Calculated properties

* Na2NiBiF7 (Ima2): DFT (r2SCAN) theoretical lowest unoccupied minus highest occupied band energy on the Brillouin-zone sampling grid (can exceed the band gap, 0 if smaller than 0.1 eV) 3.13 eV
* BaFe9Ge2 (I41/amd): DFT (PBE) theoretical lowest unoccupied minus highest occupied band energy on the Brillouin-zone sampling grid (can exceed the band gap, 0 if smaller than 0.1 eV) 0.00 eV
* Sc₃Fe₂Si₃ (Cmcm): DFT (PBE) theoretical lowest unoccupied minus highest occupied band energy on the Brillouin-zone sampling grid (can exceed the band gap, 0 if smaller than 0.1 eV) 0.00 eV
* K4MnZn3F12 (R-3m): DFT (r2SCAN) theoretical lowest unoccupied minus highest occupied band energy on the Brillouin-zone sampling grid (can exceed the band gap, 0 if smaller than 0.1 eV) 2.66 eV
* Rb₂VI₆O₁₈ (P1̄): PBE+U theoretical lowest unoccupied minus highest occupied band energy on the Brillouin-zone sampling grid (can exceed the band gap, 0 if smaller than 0.1 eV) 1.77 eV
* Co2PbSb3O8 (Ama2): DFT (r2SCAN) theoretical lowest unoccupied minus highest occupied band energy on the Brillouin-zone sampling grid (can exceed the band gap, 0 if smaller than 0.1 eV) 0.00 eV
* K4Ni7Si2 (R-3m): DFT (PBE) theoretical lowest unoccupied minus highest occupied band energy on the Brillouin-zone sampling grid (can exceed the band gap, 0 if smaller than 0.1 eV) 0.00 eV
* NaCrV2O7 (P2/c): DFT (r2SCAN) theoretical lowest unoccupied minus highest occupied band energy on the Brillouin-zone sampling grid (can exceed the band gap, 0 if smaller than 0.1 eV) 1.48 eV
* NaFeTi₃O₈ (Cm): PBE+U theoretical lowest unoccupied minus highest occupied band energy on the Brillouin-zone sampling grid (can exceed the band gap, 0 if smaller than 0.1 eV) 2.55 eV
* Sc₂Os₃Co₂B₄ (Pbam): DFT (PBE) theoretical lowest unoccupied minus highest occupied band energy on the Brillouin-zone sampling grid (can exceed the band gap, 0 if smaller than 0.1 eV) 0.00 eV
* Li₂VOF₅ (P3₁): PBE+U theoretical lowest unoccupied minus highest occupied band energy on the Brillouin-zone sampling grid (can exceed the band gap, 0 if smaller than 0.1 eV) 2.90 eV
* SrMnNi₂Au₂ (Pnma): DFT (PBE) theoretical lowest unoccupied minus highest occupied band energy on the Brillouin-zone sampling grid (can exceed the band gap, 0 if smaller than 0.1 eV) 0.00 eV
* Li₆V₂CrF₁₈ (C2/m): PBE+U theoretical lowest unoccupied minus highest occupied band energy on the Brillouin-zone sampling grid (can exceed the band gap, 0 if smaller than 0.1 eV) 0.93 eV
* BaFeBO₄ (Cccm): DFT (r2SCAN) theoretical lowest unoccupied minus highest occupied band energy on the Brillouin-zone sampling grid (can exceed the band gap, 0 if smaller than 0.1 eV) 2.46 eV
* TbFe₃B₄O₁₂ (C2): DFT (r2SCAN) (remark: 4f levels left out) theoretical lowest unoccupied minus highest occupied band energy on the Brillouin-zone sampling grid (can exceed the band gap, 0 if smaller than 0.1 eV) 1.61 eV
* Cs₂Mn₃GeF₁₂ (R3̄m): DFT (r2SCAN) theoretical lowest unoccupied minus highest occupied band energy on the Brillouin-zone sampling grid (can exceed the band gap, 0 if smaller than 0.1 eV) 1.94 eV
* CuCrMnO₄ (Imma): PBE+U theoretical lowest unoccupied minus highest occupied band energy on the Brillouin-zone sampling grid (can exceed the band gap, 0 if smaller than 0.1 eV) 0.14 eV
* Mn2Fe2Pt11Ge5 (R-3m): DFT (PBE) theoretical lowest unoccupied minus highest occupied band energy on the Brillouin-zone sampling grid (can exceed the band gap, 0 if smaller than 0.1 eV) 0.00 eV
* LiPt₂CrO₄ (P4/nmm): PBE+U theoretical lowest unoccupied minus highest occupied band energy on the Brillouin-zone sampling grid (can exceed the band gap, 0 if smaller than 0.1 eV) 0.00 eV
* Er₆Ni₁₆Al₇ (Fm3̄m): DFT (PBE) (remark: 4f levels left out) theoretical lowest unoccupied minus highest occupied band energy on the Brillouin-zone sampling grid (can exceed the band gap, 0 if smaller than 0.1 eV) 0.00 eV
* CoTeVO₆ (P4₂nm): PBE+U theoretical lowest unoccupied minus highest occupied band energy on the Brillouin-zone sampling grid (can exceed the band gap, 0 if smaller than 0.1 eV) 1.24 eV
* Cs2Fe2As2O7 (Imm2): DFT (r2SCAN) theoretical lowest unoccupied minus highest occupied band energy on the Brillouin-zone sampling grid (can exceed the band gap, 0 if smaller than 0.1 eV) 2.41 eV
* LiV₄Cr₃O₁₂ (P1): PBE+U theoretical lowest unoccupied minus highest occupied band energy on the Brillouin-zone sampling grid (can exceed the band gap, 0 if smaller than 0.1 eV) 0.68 eV
* Ni₃AlB₆O₁₅ (R3): DFT (r2SCAN) theoretical lowest unoccupied minus highest occupied band energy on the Brillouin-zone sampling grid (can exceed the band gap, 0 if smaller than 0.1 eV) 0.61 eV